We ran DFT-r2SCAN on a Zn atom (bonded to 4 O; 3.88 Å from the defect) at interstitial H (charge +1; as a hydroxyl; nearest metals Ga at 2.2 Å, Zn at 2.3 Å, Zn at 2.4 Å, In at 3.1 Å and Ga at 3.1 Å) in low-density a-InGaZnO₄ model with ρ = 4.75 g·cm⁻³ (remark: not checked against measurements; a learned potential made the glass; includes a lasting rearrangement of the glass; without the cell's charged background, about 0.2 eV higher per unit of positive charge; with the core hole its sign may differ) and found that its initial-state Zn 1s core-level shift (CLS) from the mean Zn binding energy in the defect-free film is 0.17 eV and its Zn 1s BE shift (initial state only, same atom, defective minus pristine) is 0.05 eV.